Q: What does LAK with a full core hole on r2SCAN geometries give for an O atom (neighbours Ga at 1.89 Å (which has 5 O), Zn at 1.97 Å (4 O), In at 2.04 Å (5 O)) in amorphous InGaZnO4 of low density (4.75 g/cm³) (defect-free, quenched sample 7, 1 eV broadening, energy scale calibrated to ZnO's measured peak) (remark: not checked against measurements; a learned potential made the glass)?
A: The O K-edge XANES peak height (absolute cross section, peak 1 of 5) is 0.83 Mb, the peak absorption cross section at the oxygen K edge (2nd peak out of 5) is 0.85 Mb, the O K-edge XANES intensity at the top of peak 3 of 5 (as a cross section) is 0.80 Mb, the O K-edge absorption cross section at the 4th of 5 peaks is 0.42 Mb and the O K-edge absorption cross section at the 5th of 5 peaks is 0.52 Mb.

Task: estimate the r2SCAN with a full core hole result for an O atom (of a hydroxyl; neighbours Ga at 1.91 Å (which has 5 O), In at 2.22 Å (5 O), Ga at 2.30 Å (5 O); H at 1.022 Å; 1.02 Å from the defect) at interstitial H (charge +1; as a hydroxyl; nearest metals Ga at 2.3 Å, In at 2.5 Å, In at 2.5 Å, Ga at 2.6 Å and Ga at 2.8 Å) in amorphous In-Ga-Zn-O (In:Ga:Zn = 1:4:1) (broadened by 1 eV, energy scale aligned to the experimental peak of ZnO) (remark: not checked against measurements; a learned potential made the glass).
Answer: O K-edge XANES peak height (absolute cross section, peak 1 of 3) 0.81 Mb, peak absorption cross section at the oxygen K edge (2nd peak out of 3) 1.91 Mb and O K-edge XANES intensity at the top of peak 3 of 3 (as a cross section) 0.31 Mb

Q: What does r2SCAN with a full core hole give for an O atom (neighbours In at 2.05 Å (which has 5 O), In at 2.09 Å (6 O), In at 2.19 Å (6 O); 2.94 Å from the defect) at an O vacancy (charge 0; the missing O was bonded to 1 In, 2 Ga and 1 Zn; nearest metals Ga at 1.6 Å, Ga at 1.6 Å, In at 2.2 Å, Zn at 2.4 Å and In at 3.7 Å) in amorphous In-Ga-Zn-O (In:Ga:Zn = 2:1:1) (broadened by 1 eV, energy scale aligned to the experimental peak of ZnO) (remark: not checked against measurements; a learned potential made the glass)?
A: The O K-edge XANES peak height (absolute cross section, peak 1 of 2) is 0.83 Mb and the peak absorption cross section at the oxygen K edge (2nd peak out of 2) is 0.82 Mb.

Task: estimate the r2SCAN with a full core hole result for an O atom (neighbours Zn at 1.94 Å (which has 3 O), Zn at 1.97 Å (3 O), Zn at 2.01 Å (4 O), Zn at 2.06 Å (4 O); 3.24 Å from the defect) at an O vacancy (charge 0; the missing O was bonded to 2 In and 2 Zn; nearest metals In at 1.3 Å, Zn at 2.1 Å, In at 2.4 Å, Zn at 3.1 Å and Zn at 3.1 Å) in amorphous In-Ga-Zn oxide (In:Ga:Zn = 2:1:3) (1 eV broadening, energy scale calibrated to ZnO's measured peak) (remark: not checked against measurements; a learned potential made the glass).
Answer: O K-edge XANES peak height (absolute cross section, peak 1 of 4) 0.87 Mb, peak absorption cross section at the oxygen K edge (2nd peak out of 4) 1.12 Mb, O K-edge XANES intensity at the top of peak 3 of 4 (as a cross section) 0.85 Mb and O K-edge absorption cross section at the 4th of 4 peaks 0.52 Mb

Task: estimate the r2SCAN with half a core hole result for an O atom (neighbours In at 2.15 Å (which has 6 O), In at 2.20 Å (5 O), In at 2.25 Å (6 O), In at 2.28 Å (6 O)) in In2O3 in the amorphous state (defect-free, melt-quenched sample 6, broadened by 1 eV, energy scale aligned to the experimental peak of ZnO) (remark: not checked against measurements; a learned potential made the glass).
Answer: O K-edge XANES peak height (absolute cross section, peak 1 of 4) 1.32 Mb, peak absorption cross section at the oxygen K edge (2nd peak out of 4) 0.69 Mb, O K-edge XANES intensity at the top of peak 3 of 4 (as a cross section) 0.82 Mb and O K-edge absorption cross section at the 4th of 4 peaks 0.58 Mb

Task: estimate the r2SCAN with a full core hole result for an O atom (neighbours Ga at 1.85 Å (which has 4 O), Zn at 1.90 Å (4 O), Zn at 1.91 Å (4 O)) in amorphous In-Ga-Zn oxide (In:Ga:Zn = 1:3:6) (defect-free, quenched sample 6, 1 eV broadening, energy scale calibrated to ZnO's measured peak) (remark: not checked against measurements; a learned potential made the glass).
Answer: O K-edge XANES peak height (absolute cross section, peak 1 of 2) 1.23 Mb and peak absorption cross section at the oxygen K edge (2nd peak out of 2) 0.41 Mb

Task: estimate the r2SCAN with half a core hole result for an O atom (neighbours Ga at 1.87 Å (which has 5 O), Ga at 1.94 Å (5 O), In at 2.08 Å (5 O)) in amorphous In-Ga-O with In:Ga = 1:5 (defect-free, melt-quenched sample 6, broadened by 1 eV, energy scale aligned to the experimental peak of ZnO) (remark: not checked against measurements; a learned potential made the glass).
Answer: O K-edge XANES peak height (absolute cross section, peak 1 of 4) 0.72 Mb, peak absorption cross section at the oxygen K edge (2nd peak out of 4) 0.89 Mb, O K-edge XANES intensity at the top of peak 3 of 4 (as a cross section) 0.79 Mb and O K-edge absorption cross section at the 4th of 4 peaks 0.97 Mb

Q: What does r2SCAN with a full core hole give for an O atom (neighbours In at 2.19 Å (which has 5 O), In at 2.22 Å (5 O), In at 2.23 Å (5 O), In at 2.44 Å (6 O)) in amorphous In-Zn-O with In:Zn = 5:1 (defect-free, melt-quenched sample 4, broadened by 1 eV, energy scale aligned to the experimental peak of ZnO) (remark: not checked against measurements; a learned potential made the glass)?
A: The height of the only peak in the O K-edge absorption cross-section is 1.25 Mb.

Task: estimate the r2SCAN with half a core hole result for an O atom (neighbours Zn at 1.96 Å (which has 3 O), Ga at 2.03 Å (3 O), In at 2.13 Å (5 O), Zn at 2.19 Å (4 O); 2.96 Å from the defect) at an O vacancy (charge 0; the missing O was bonded to 2 In, 1 Ga and 1 Zn; nearest metals Ga at 1.6 Å, In at 1.9 Å, Zn at 2.3 Å, In at 2.7 Å and Ga at 3.0 Å) in amorphous In-Ga-Zn-O (In:Ga:Zn = 1:1:2) (broadened by 1 eV, energy scale aligned to the experimental peak of ZnO) (remark: not checked against measurements; a learned potential made the glass; includes a lasting rearrangement of the glass).
Answer: O K-edge XANES peak height (absolute cross section, peak 1 of 2) 0.90 Mb and peak absorption cross section at the oxygen K edge (2nd peak out of 2) 1.16 Mb

Q: What does LAK with a full core hole on r2SCAN geometries give for an O atom (neighbours Ga at 1.80 Å (which has 4 O), Ga at 1.83 Å (4 O), Zn at 2.03 Å (5 O)) in amorphous Ga-Zn-O with Ga:Zn = 5:1 (defect-free, melt-quenched sample 7, broadened by 1 eV, energy scale aligned to the experimental peak of ZnO) (remark: not checked against measurements; a learned potential made the glass)?
A: The O K-edge XANES peak height (absolute cross section, peak 1 of 2) is 0.87 Mb and the peak absorption cross section at the oxygen K edge (2nd peak out of 2) is 0.98 Mb.

Task: estimate the r2SCAN with a full core hole result for an O atom (of a hydroxyl; neighbours Zn at 1.98 Å (which has 4 O), Zn at 2.00 Å (4 O), In at 2.20 Å (5 O); H at 1.007 Å; 1.01 Å from the defect) at interstitial H (charge +1; as a hydroxyl; nearest metals Zn at 2.4 Å, Zn at 2.4 Å, In at 2.6 Å, Ga at 2.7 Å and In at 2.9 Å) in amorphous In-Ga-Zn-O (In:Ga:Zn = 5:1:6) (broadened by 1 eV, energy scale aligned to the experimental peak of ZnO) (remark: not checked against measurements; a learned potential made the glass).
Answer: height of the only peak in the O K-edge absorption cross-section 1.56 Mb

Task: estimate the r2SCAN with a full core hole result for an O atom (neighbours Ga at 1.85 Å (which has 4 O), In at 2.10 Å (5 O), In at 2.16 Å (5 O)) in amorphous In-Ga-O with In:Ga = 1:2 (defect-free, melt-quenched sample 5, broadened by 1 eV, energy scale aligned to the experimental peak of ZnO) (remark: not checked against measurements; a learned potential made the glass).
Answer: O K-edge XANES peak height (absolute cross section, peak 1 of 4) 1.26 Mb, peak absorption cross section at the oxygen K edge (2nd peak out of 4) 0.89 Mb, O K-edge XANES intensity at the top of peak 3 of 4 (as a cross section) 0.62 Mb and O K-edge absorption cross section at the 4th of 4 peaks 0.39 Mb